Simulation summary

Q: What does r²SCAN give for Hf2Zn2In [P4/mbm]?
A: The principal component of the electric field gradient at the hafnium site is 25.5 ×10²¹ V/m², the (V_xx − V_yy)/V_zz at the Hf site is 0.26, the Hf quadrupolar coupling constant C_Q (absolute value) is 2078 MHz, the position of the highest-frequency peak in the hafnium NQR spectrum is 442 MHz, the principal component of the electric field gradient at the zinc site is -2.34 ×10²¹ V/m² and the (V_xx − V_yy)/V_zz at the Zn site is 0.69.

Q: What does r2SCAN+rVV10 give for KHSe3 [P-1]?
A: The convex hull distance ΔE_hull is 50 meV/atom, the atomization energy per atom is 2.72 eV per atom and the density is 3.46 g cm⁻³.